{"formula": "Ni-Ag-Zn-In compound Ni6Ag3Zn2In13", "sg": "P3m1, No. 156", "xc": "r2SCAN", "energy above competing phases [meV/atom]": 36}
{"formula": "Rb-Mg-Bi compound RbMgBi", "sg": "P4/nmm, No. 129", "xc": "r2SCAN+rVV10", "shear modulus [GPa]": 13, "Young's modulus [GPa]": 32}
{"formula": "Ni-Pd-Pt compound Ni2PdPt2", "sg": "R-3m, No. 166", "case": "(0001) surface", "xc": "r2SCAN", "work function [eV]": 5.06}
{"formula": "Ga2ZrO5 (gallium zirconium oxide)", "sg": "Cmcm, No. 63", "xc": "r2SCAN", "formation energy [eV per atom]": -2.60}
{"formula": "K2AlH5 (potassium aluminum hydride)", "sg": "P4/mmm, No. 123", "xc": "HSEsol", "computed band gap [eV]": 3.15}
{"formula": "Ti3Pt2C2 (titanium platinum carbide)", "sg": "R-3m, No. 166", "case": "(01-18) surface, slab: large", "xc": "r2SCAN", "adsorption energy of F by r2SCAN [eV]": -1.90}
{"formula": "Rb-Au compound RbAu5", "sg": "P6/mmm, No. 191", "xc": "r2SCAN", "bulk modulus [GPa]": 86}
{"formula": "Ga2Th2O7 (gallium thorium oxide)", "sg": "Fd-3m, No. 227", "xc": "r2SCAN", "computed band gap [eV]": 3.44}